First-principles data

Formula & Symmetry & Theory & Remark & Result \\
\hline
monoclinic CaAg$_2$Au & P2$_1$/c, No. 14 & DFT (r2SCAN) & - & average Bader volume per Ca atom 13.9 Å3; average Bader volume per Ag atom 21.8 Å3; average Bader volume per Au atom 26.9 Å3 \\
K2Tb2US6 & C2/m, #12 & r2SCAN+rVV10 & - & effective mass m$_n$* for electrons 2° away from the a axis 13 m_0; electron m* (∥ b) 26 m_0 \\
Zr2B3 & Cmcm & DFT (r2SCAN) & metallic, and in good metals electrons carry most of the heat & B/G 1.12; longitudinal wave velocity 8.60 km/s; v$_t$ 5.50 km/s; Debye velocity 6.04 km/s; θ$_D$ 795 K; minimum lattice thermal conductivity 2.1 W m⁻¹ K⁻¹ \\
monoclinic Zr$_5$Ru & C2/m, No. 12 & DFT (r2SCAN) & - & Zr-4d N(E$_F$) per eV per Zr atom 1.09; Ru-4d N(E$_F$) per eV per Ru atom 0.49 \\
MnSe2O5 & Pbcn & r2SCAN+U shifted to the HSE06 gap & - & long-wavelength limit of the optical refractive index n$_∞$ 1.94; ion-clamped dielectric constant 3.75; refractive index at 589 nm 1.99; zero-frequency electronic birefringence Δn(0) 0.103; optical anisotropy Δn (589 nm) 0.108; Abbe number V$_d$ 25 \\
AlTa4S8 & P63/mmc & DFT (r2SCAN) & - & modulus of rigidity 64.7 GPa; elastic modulus (E) 158 GPa; Poisson ratio 0.22; volumetric mass density 7.20 g/cm3; bulk modulus of elasticity 91.3 GPa; A^U 0.41 \\
tetragonal Nb$_2$CoB$_2$ & P4/mbm, No. 127 & DFT (r2SCAN) & - & m(Nb) 0.13 μ_B; m(Co) 1.70 μ_B \\
triclinic C$_{10}$H$_{10}$BiBr$_5$N$_2$ & P-1, No. 2 & r2SCAN+rVV10 & - & n(N 2p) per atom summed over filled states 3.2; occupied N 2p band center relative to the valence band maximum -7.11 eV; n(H 1s) per atom summed over filled states 0.6; occupied H 1s band center relative to the valence band maximum -6.63 eV; n(Bi 6s) per atom summed over filled states 2.0; occupied Bi 6s band center relative to the valence band maximum -9.10 eV \\